Calculated properties

rev-vdW-DF2//r2SCAN+rVV10 gives TaCl5 adsorbed on a full inhibitor layer of butanethiol (bound by BuSH → C4H9S* + ½ H2; 6.1 per nm²) on bare Cu(111) (1.48 nm² cell) (remark: not checked against measurements) an adsorption energy for molecular (undissociated) adsorption, negative if favourable of -0.47 eV.
DFT (PBEsol) predicts that Ir solute substituting for Mo at the screw dislocation with Burgers vector 1/2⟨111⟩ in Mo (Im-3m) (Burgers vector b = 1/2⟨111⟩, ξ = ⟨111⟩, linear defect density of 1 per 8.1 Å) (remark: the same calculation in r2SCAN missed its lab check in other metals) has an Eb to the dislocation, positive if attractive of 0.83 eV.